Calculated properties

CuAl2 (I4/mcm), antisite disorder, long-range order parameter 0.51, where 1 is ordered and 0 random
functional: GGA-PBEsol
remark: the lattice partly rebuilt itself on relaxing; a cell changed shape, which a film might not allow
shortest Cu–Cu distance: 2.34 Å
closest Cu···Al contact: 2.34 Å
shortest Al–Al distance: 2.51 Å